First-principles data

Q: What does PW91 give for the (100) face of CaBe$_2$Ge$_2$ (P4/nmm) (8.1 Å thick film)?
A: The average DOS within approximately ±0.2 eV of the Fermi level is 0.254 states/eV per atom.

Q: What does LDA give for the (010) face of TaWO$_4$ (Cmmm) (10.7 Å thick film)?
A: The average DOS within approximately ±0.2 eV of the Fermi level is 0.496 states/eV per atom.

Q: What does PBE give for the (110) face of B2 NiAl (12.2 Å thick film)?
A: The average DOS within approximately ±0.2 eV of the Fermi level is 0.448 states/eV per atom.

Q: What does PBEsol give for FeCoB (Ima2)?
A: The average DOS within approximately ±0.2 eV of the Fermi level is 0.719 states/eV per atom, the spin polarisation in the vicinity of the Fermi level is -22.33 % and the largest single-site spin moment (m$_{max}$) is 1.978 μ_B.

Q: What does PBEsol give for the (001) face of PdSi (P4/nmm) (15.1 Å thick film) (remark: doubtful)?
A: The average DOS within approximately ±0.2 eV of the Fermi level is 0.219 states/eV per atom.

Q: What does PBE give for Mo$_2$CoS$_4$ (C2/m)?
A: The average DOS within approximately ±0.2 eV of the Fermi level is 0.514 states/eV per atom.

Q: What does PBEsol give for the (0001) face of hexagonal close-packed Na (15.5 Å thick film)?
A: The average DOS within approximately ±0.2 eV of the Fermi level is 0.494 states/eV per atom.

Q: What does LDA give for the (100) face of PbSi$_2$Ge$_3$ (I-4m2) (6.2 Å thick film)?
A: The average DOS within approximately ±0.2 eV of the Fermi level is 0.423 states/eV per atom.

Task: estimate the PBE result for the (001) face of CoNi$_2$Si$_6$ (Immm) (17.1 Å thick film).
Answer: average DOS within approximately ±0.2 eV of the Fermi level 0.177 states/eV per atom

Task: estimate the PBE result for the (100) face of D022 TiAl$_3$ (5.7 Å thick film).
Answer: average DOS within approximately ±0.2 eV of the Fermi level 0.881 states/eV per atom

Q: What does PBE give for the (101) face of AlCu (P4/mmm) (10.7 Å thick film)?
A: The average DOS within approximately ±0.2 eV of the Fermi level is 0.235 states/eV per atom.

Q: What does PBE+SOC give for the (11-20) surface of WC-type NbN (P-6m2) (8.8 Å film)?
A: The average DOS within approximately ±0.2 eV of the Fermi level is 0.550 states/eV per atom.

Task: estimate the PBEsol result for the (110) face of Fe$_2$CoPd (P4/mmm) (5.7 Å thick film).
Answer: average DOS within approximately ±0.2 eV of the Fermi level 0.692 states/eV per atom and largest single-site spin moment (m$_{max}$) 2.971 μ_B

Task: estimate the PBE+D3(BJ) result for a sheet of ordered TaS$_{0.5}$Se$_{1.5}$ (Pm) (thickness of 2 layers).
Answer: average DOS within approximately ±0.2 eV of the Fermi level 0.713 states/eV per atom

Q: What does MS2 give for the (311) face of AuGe$_2$ (Fm-3m) (9.3 Å thick film)?
A: The average DOS within approximately ±0.2 eV of the Fermi level is 0.331 states/eV per atom.

Task: estimate the PBEsol result for WMoC2 (P-3m1).
Answer: average DOS within approximately ±0.2 eV of the Fermi level 0.348 states/eV per atom and avg. Fermi velocity v$_F$ 3.778 10⁵ m/s

Q: What does PBEsol give for the (010) face of Si$_4$CGe$_3$ (Cm) (7.3 Å thick film)?
A: The average DOS within approximately ±0.2 eV of the Fermi level is 0.210 states/eV per atom.

Q: What does LDA give for a sheet of NbSSe (P63mc) (2 layers)?
A: The average DOS within approximately ±0.2 eV of the Fermi level is 0.877 states/eV per atom.

Q: What does PBEsol give for the (001) face of MnP-type PdGe (6.2 Å thick film)?
A: The average DOS within approximately ±0.2 eV of the Fermi level is 0.543 states/eV per atom.

Task: estimate the PBE result for a (11-20) film of ordered InP$_{0.5}$Sb$_{0.5}$ (~8 Å thick, indexed on the ordered crystal's axes, outermost P replaced by As) (remark: doubtful).
Answer: average DOS within approximately ±0.2 eV of the Fermi level 0.522 states/eV per atom

Task: estimate the PBE result for InBi (P63/mmc).
Answer: average DOS within approximately ±0.2 eV of the Fermi level 0.593 states/eV per atom

Q: What does r2SCAN give for NbP (P-6m2)?
A: The average DOS within approximately ±0.2 eV of the Fermi level is 0.233 states/eV per atom and the avg. Fermi velocity v$_F$ is 3.400 10⁵ m/s.

Task: estimate the LDA result for the (0001) face of CoNi$_2$ (P-3m1) (6.0 Å thick film).
Answer: average DOS within approximately ±0.2 eV of the Fermi level 1.428 states/eV per atom, spin polarisation in the vicinity of the Fermi level -79.59 % and largest single-site spin moment (m$_{max}$) 1.683 μ_B

Q: What does PBE give for the (010) face of Fe$_5$Ni (Cmmm) (12.1 Å thick film)?
A: The average DOS within approximately ±0.2 eV of the Fermi level is 1.054 states/eV per atom, the spin polarisation in the vicinity of the Fermi level is -56.83 % and the largest single-site spin moment (m$_{max}$) is 2.767 μ_B.